Simulation summary

We ran DFT (r2SCAN) on Co_Ta in ferroelectric LiTaO3 (remark: this charge state isn't settled) and found that its d_min(Co–O), q = +6 is 1.62 angstrom, its Co displacement from the ideal lattice site, charge state +6 is 0.51 angstrom, its d_min(Co–O), q = +3 is 1.71 angstrom and its Co displacement from the ideal lattice site, charge state +3 is 0.61 angstrom.